First-principles data

Compound; Space group; Method; Energy of mixing from BaFeO3 and SrFeO3 in the Pm-3m structure [meV/atom]; Poisson's ratio (Hill average); Longitudinal speed of sound in a polycrystal [km/s]; Transverse speed of sound in a polycrystal [km/s]; Elastic Debye temperature [K]
BaSrFe2O6; Fm-3m; hybrid DFT (HSE06); 9.433; 0.239; 6.960; 4.076; 591.5